DFT results

Calculations on O substituting for N (site 3 of 5) in Hf3Zr3CN5 (space group Pmm2) (1 in 10) with DFT-PBEsol yield a density of states within about 0.4 eV of the Fermi level of 0.286 states/eV per atom.
With PET-OMat-S (machine-learned potential), we obtain for C substituting for P in BaGaP2O8 (space group P-3) (1 in 6) a substitution energy of 5.67 eV.
Calculations on a 2D form of Nb$_2$Pt$_2$Se$_3$STe$_4$ with PET-MAD-S 1.6 (machine-learned potential) (remark: doubtful: the cells may differ in a second way, such as a distortion that only some of them made, so their differences needn't come from the stated change) yield an energy of mixing from NbPtSe2Te2 and NbPtS2Te2 as such sheets of -2.671 meV/atom.
With r²SCAN+SOC, we obtain for the (100) surface plane of tetragonal Ti$_2$NbZn (space group I4/mmm, No. 139) (7.9 Å film) a density of states within about 0.2 eV of the Fermi level of 1.261 states/eV per atom.